Simulation summary

Q: What does r2SCAN+rVV10//rev-vdW-DF2 give for the Ta(CH3)_ads → Ta_ads + CH3_ads step on the Al-terminated Al3Ta(110) surface (remark: this method puts whole depositions too far uphill)?
A: The reaction energy with each species adsorbed separately is 0.66 eV.

Q: What does ωB97X-D3(BJ) give for the gas-phase silylation reaction InF3 + Si2H6 → In(SiH3)F2 + SiH3F?
A: The ΔSr(T = 298 K, P = 1 bar) is 9.6 J/(mol K) and the ΔZPE of reaction is 3.6 kJ/mol.

Task: estimate the r2SCAN on r2SCAN+rVV10 geometries result for a Cl atom (bonded to Zr; one of 4 alike) of intact adsorbed ZrCl4 on (2×1)-reconstructed Si(100) surface with one Si–NH2 and one Si–H per dimer, all Si–NH2 on the same side of the row (at a coverage of 0.85/nm²).
Answer: initial-state Bader charge of Cl (no core hole) -0.63 e, final-state Bader charge of Cl, including the core-hole charge 0.07 e, Bader electron gain ΔN of the adsorbate in response to core ionization (overestimates the transferred charge) 0.16 and CLS_max − CLS_min for Cl 2p3/2 over like atoms (initial state) 0.29 eV

Q: What does r²SCAN give for a free-standing 0.5 nm thick (001) film of TiSi (space group Pnma) (8 atomic layers, both faces Si/Ti-terminated and cut 1.13 Å above the next Si/Ti layer) (remark: not checked against measurements)?
A: The excess energy with respect to bulk at 0 K is 0.714 eV/atom and the energy relative to bulk, normalised to the nominal surface area (T = 0 K) is 1.94 J/m2.

Q: What does LDA give for polar Pca2₁ Hf0.5Zr0.5O2 containing Ba on 3.12% of cation sites together with compensating O-site vacancies on 1.56% of O sites ((001) film, +3% biaxial strain, one Zr16Hf15BaO63 SQS) (remark: not checked against measurements)?
A: The a-axis lattice constant is 5.374 angstrom, the b-axis lattice constant is 5.149 angstrom and the c-axis lattice parameter is 4.948 angstrom.

Q: What does harmonic transition-state theory on r2SCAN+rVV10//rev-vdW-DF2 give for the reaction CHCHCHCCH* → CHCHCH* + CHC* on Si-terminated MnP-type RhSi(011) (axes b < a < c) (remark: the same calculation in rev-vdW-DF2 missed its lab check on barriers)?
A: The log10(kf/s⁻¹) at 200 °C is -1.9, the log10(kf/s⁻¹) at 300 °C is 0.8, the log10(kf/s⁻¹) at 400 °C is 2.7 and the log10 of the reverse rate constant in s⁻¹ at 300 °C, per site at unit coverages is 1.0.

Task: estimate the r2SCAN-D4//ωB97X-D3(BJ) result for the gas-phase silylation Ir(acac)(CO)2 + SiH2Cl2 → Ir(SiHCl2)(CO)2 + Hacac (Hacac: acetylacetone (enol), acac: acetylacetonate) (remark: not checked against measurements).
Answer: enthalpy of the singlet transition state for step 2 of 2 relative to the separated reactants at 298 K 85.7 kJ/mol

Q: What does HSE06 on r2SCAN+rVV10 geometries give for polar Pca2₁ Hf0.5Zr0.5O2 containing In on 18.8% of cation sites together with compensating O-site vacancies on 4.69% of O sites (σ = 0, Hf13Zr13In6O61 SQS (one configuration), homogeneous P reversal through P4_2/nmc) (remark: not checked against measurements; the polar phase is strongly distorted; a more distorted form of the stress-free polar phase is lower; the tetragonal structure is distorted; the reversed state isn't stable)?
A: The kinetic barrier to reach the tetragonal polymorph is 23.5 meV per formula unit.

Q: What does RPBE//rev-vdW-DF2 give for dissociation of adsorbed SiBr2Cl2 into SiBr2Cl* and Cl* on Si-terminated t-MoSi2(112) (tetragonal) (remark: the reactant is unbound in this method, so this means little)?
A: The activation energy (Ea) relative to the adsorbed reactant state is 0.84 eV.

Task: estimate the HSE06 on r2SCAN+rVV10 geometries result for antipolar orthorhombic (Pbca) ZrO2 with Er on 6.25% of the cation sites and compensating vacancies on 1.56% of the O sites (stress-free, one quasi-random Zr30Er2O63 cell) (remark: not checked against measurements; 4f levels left out).
Answer: offset of the highest occupied level from that of the polar Pca2_1 phase, aligned at the anions -0.10 eV and CBO with respect to the polar Pca21 phase, aligned at the anions -0.02 eV

Task: estimate the RPBE + Boltzmann transport result for monoclinic AuAl (space group P2_1/m) (remark: the same calculation in r2SCAN missed its lab check).
Answer: xx component of the phonon-limited resistivity tensor at T = 373 K, a direction 24.0 micro-ohm cm, phonon-limited resistivity at 373 K, yy component, along b 18.8 micro-ohm cm, phonon-limited ρzz at T = 373 K 10.5 micro-ohm cm, off-diagonal xz component of the phonon-limited resistivity tensor at 373 K 1.20 micro-ohm cm and phonon-limited electrical resistivity at 373 K, averaged over directions 15.7 micro-ohm cm

Task: estimate the r2SCAN+rVV10 result for Pt(MeCp)Me3 adsorbed on bare anatase TiO2(101) (coverage 0.86 × 10¹⁴ cm⁻², molecular state).
Answer: surface preparation energy (distortion to the adsorption geometry) 0.07 eV, adsorbate strain energy (distortion/interaction analysis) 0.04 eV, interaction energy between the deformed adsorbate and the deformed surface -0.99 eV and nonlocal dispersion component of E_ads -0.53 eV